Computed values

Calculations on hexafluorobutadiene adsorbed on bare Rh(111) (not dissociated, surface concentration 1.01E14 cm-2) with rev-vdW-DF2 yield a shortest bond from adsorbate C to surface Rh of 2.04 Å.